Calculated properties

Q: What does PBEsol give for ordered PdSn<sub>0.5</sub>Ge<sub>0.5</sub> (No. 31)?
A: The density of states within about 0.2 eV of the Fermi level is 0.225 states/eV per atom.

Task: estimate the RPBE result for the fluorite-type cobalt disilicide (311) surface (9.6 Å thick film).
Answer: density of states within about 0.2 eV of the Fermi level 0.517 states/eV per atom